First-principles data

HISS gives O vacancy with 2 added H atoms near the monoclinic HfO2(001)/amorphous SiO2 interface (within monoclinic HfO2, 0.2 Å away from interface no. 1) (remark: one site in one model; a metastable level in HSE06; a nearby site is lower; a lower state of another sort isn't counted; includes a wider rearrangement of the stack; the same calculation in HSE06 missed its lab check) a defect level (+2/+1) measured from the valence band edge of monoclinic HfO2 of 5.20 eV.